Simulation summary

CrNiF6 (R-3), -1% biaxial strain in the (0001) plane
functional: r2SCAN0
mean atomic volume: 11.4 Å3/atom

R-diniobium pentoxide
functional: GGA-PBEsol
directionally averaged hole effective mass (harmonic mean): 1.945 m₀

SbPSe4 (P-1)
functional: PBE0
calculated minimum direct energy gap: 2.359 eV

CaPt3B (P4mm)
functional: HSE
min. optical phonon freq. at Γ (imag. as negative): 92.42 1/cm

Hg6TeS3Se2, atomically thin sheet, +0.8% equibiaxial in-plane strain
functional: SCAN
directionally averaged hole effective mass (harmonic mean): 0.243 m₀

L12 FePd3 (Pm-3m), under uniaxial strain of -0.8% in the [110] direction
functional: HISS
σ (uniaxial, tension positive): -1.180 GPa

YZrGe (P4/nmm)
functional: r²SCAN
B_0: 87 GPa

Ni5GaSe2 (I4/mmm), (001) plane strained biaxially by -1%
functional: PBEsol+DMFT
largest paramagnetic-state d-shell local moment at long times: 0.079 μ_B
largest unscreened (instantaneous) d-shell local moment: 1.025 μ_B
quasiparticle mass enhancement: 1.404

Ca3Mg2Cu2As4 (P-3m1)
functional: SCAN
directionally averaged hole effective mass (harmonic mean): 0.138 m₀

PtLi7 (Fm-3m), (001)-plane biaxial strain: +3%, cell clamped out of plane
functional: r²SCAN
remark: doubtful
mean in-plane stress σ_∥ (positive = tensile): 1.963 GPa

C6H8B2O4 (P-1)
functional: SevenNet-l3i5+D3(BJ) (machine-learned potential)
formation enthalpy: -0.74 eV per atom

MoMn2Al5 (I4/mmm), under uniaxial strain of -4.5% in the [100] direction
functional: PBEsol+DMFT
largest paramagnetic-state d-shell local moment at long times: 2.286 μ_B
largest unscreened (instantaneous) d-shell local moment: 2.783 μ_B